Simulation summary

According to LDA+SOC, Rh (space group P63/mmc) has a lowest Γ-point phonon frequency excluding acoustic modes (imaginary reported as negative) of 97.28 cm⁻¹.
At the GGA-PBEsol level, WCo<sub>2</sub>Cu (space group I4/mmm, no. 139) (on the lattice of WRh2Cu) (remark: without LO-TO splitting) shows a top zone-centre optical mode of 185 cm⁻¹.